DFT results

orthorhombic Rb2LiSrBr5 [Cmc2_1]
functional: r2SCAN+rVV10
electron effective mass m_e* along the a direction: 0.33 m0
electron effective mass along c: 0.41 m0
conduction-band effective mass along b: 0.45 m0

svyatoslavite (CaAl2Si2O8)
functional: r²SCAN
effective electron mass at 25° to the [10−1] direction: 0.51 m0
effective electron mass m*_e (⊥ to that direction): 0.52 m0

trigonal Cs3P2Cl9 [P-3m1]
functional: r2SCAN+rVV10
effective mass of conduction electrons within the a–b plane: 0.65 m0
electron effective mass along c: 0.57 m0

monoclinic BiInAl2Se6 [C2/c]
functional: r2SCAN+rVV10
effective electron mass at 9° to the [10−1] direction: 0.50 m0
effective electron mass at 26° to the [101] direction: 1.1 m0
conduction-band effective mass along b: 1.8 m0

monoclinic C14H8AuFeN7 [C2/m]
functional: r2SCAN+rVV10
electron effective mass along a direction 6° from [100]: 4.8 m0
conduction-band effective mass along b: 7.7 m0
electron mass 6° off the ab-plane normal: 18 m0

monoclinic Cs6AuH5 [C2/m]
functional: r2SCAN+rVV10
electron mass 9° off the ab-plane normal: 0.48 m0
conduction-band effective mass along b: 0.49 m0
electron effective mass along a direction 9° from [100]: 0.51 m0

hexagonal ZrS2 [P6_3mc]
functional: r2SCAN+rVV10
effective mass of conduction electrons within the a–b plane: 0.53 m0
electron effective mass along c: 15 m0

tetragonal CaC4O4 [I4_1/amd]
functional: r²SCAN
effective mass of conduction electrons within the a–b plane: 3.2 m0
electron effective mass along c: 1.7 m0

tetragonal Tl2BaSnTe4 [I-42m]
functional: r2SCAN+rVV10
effective mass of conduction electrons within the a–b plane: 0.71 m0
electron effective mass along c: 0.76 m0

CdTiSiO5 [C2/c]
functional: r²SCAN
electron effective mass along [10−1]: 0.79 m0
effective electron mass at 6° to the [101] direction: 1.1 m0
conduction-band effective mass along b: 1.2 m0

triclinic C32H28N4NiO8 [P-1]
functional: r2SCAN+rVV10
electron effective mass along a direction 2° from [100]: 1.1 m0
effective electron mass at 12° to the b* axis: 22 m0

Ag3Co(CN)6 [P-31m]
functional: r²SCAN
effective mass of conduction electrons within the a–b plane: 2.5 m0
electron effective mass along c: 0.93 m0

V4S9Br4 [P4/nmm]
functional: r2SCAN+rVV10
effective mass of conduction electrons within the a–b plane: 3.7 m0

Sr2CaF6 [Immm]
functional: r²SCAN
electron effective mass m_e* along the a direction: 0.54 m0
electron effective mass along c: 0.54 m0
conduction-band effective mass along b: 0.55 m0

YBO2Te [Cmc21]
functional: r²SCAN
electron effective mass m_e* along the a direction: 0.63 m0
electron effective mass along c: 1.3 m0
conduction-band effective mass along b: 2.0 m0

monoclinic Na2CuCl4 [C2/m]
functional: r²SCAN
conduction-band effective mass along b: 12 m0
m_e* (⊥ bc): 22 m0